Computed values

formula, space group, method, result
Sr3Zn4Ge2, "C2/m, #12", DFT-r2SCAN, 4d-projected local density of states at the Fermi level per eV per strontium atom 0.62; 3d-projected local density of states at the Fermi level per eV per zinc atom 0.007; 4s-projected local density of states at the Fermi level per eV per germanium atom 0.012; 4p-projected local density of states at the Fermi level per eV per germanium atom 0.29
HfZr5Si4, P4/m, DFT-r2SCAN, 5d-projected local density of states at the Fermi level per eV per hafnium atom 1.23; 4d-projected local density of states at the Fermi level per eV per zirconium atom 0.95; 3p-projected local density of states at the Fermi level per eV per silicon atom 0.13
Mg13Ga3, "Amm2, #38", DFT-r2SCAN, 4s-projected local density of states at the Fermi level per eV per gallium atom 0.080; 4p-projected local density of states at the Fermi level per eV per gallium atom 0.46
Zr3ZnAl3Ge2, "P-62m, #189", DFT-r2SCAN, 4d-projected local density of states at the Fermi level per eV per zirconium atom 1.30; 3d-projected local density of states at the Fermi level per eV per zinc atom 0.020; 3p-projected local density of states at the Fermi level per eV per aluminum atom 0.17; 4s-projected local density of states at the Fermi level per eV per germanium atom 0.005; 4p-projected local density of states at the Fermi level per eV per germanium atom 0.080
YAg3Zn, "P21/m, #11", DFT-r2SCAN, 4d-projected local density of states at the Fermi level per eV per yttrium atom 0.82; 4d-projected local density of states at the Fermi level per eV per silver atom 0.030; 3d-projected local density of states at the Fermi level per eV per zinc atom 0.005
SrAg3As2, "C2/m, #12", DFT-r2SCAN, 4d-projected local density of states at the Fermi level per eV per strontium atom 0.14; 4d-projected local density of states at the Fermi level per eV per silver atom 0.052; 4s-projected local density of states at the Fermi level per eV per arsenic atom 0.036; 4p-projected local density of states at the Fermi level per eV per arsenic atom 0.36
Mg6NiSn, "P42cm, #101", DFT-r2SCAN, 3d-projected local density of states at the Fermi level per eV per nickel atom 0.25; 5s-projected local density of states at the Fermi level per eV per tin atom 0.040; 5p-projected local density of states at the Fermi level per eV per tin atom 0.16
Au6AlGe, "I4/mmm, #139", DFT-r2SCAN, 5d-projected local density of states at the Fermi level per eV per gold atom 0.083; 3p-projected local density of states at the Fermi level per eV per aluminum atom 0.30; 4s-projected local density of states at the Fermi level per eV per germanium atom 0.027; 4p-projected local density of states at the Fermi level per eV per germanium atom 0.40